Crystal; Space group; System; Theory; Remark; ²⁹Si Fermi contact term [MHz]; ²⁹Si anisotropic hyperfine parameter b (with A∥ = a + 2b) [MHz]
diamond cubic Si; Fd-3m; S on Si's site next to a vacancy of Si, charge +1, spin 1/2, about Cs symmetry, nucleus: Si with 3 Si at 2.36 to 2.48 Å, 3.66 Å from the atom with the most spin, mean of 2 alike; DD-PBE0 on HSE06 geometries; the isotropic part lacks core polarization; -39.0; -2.46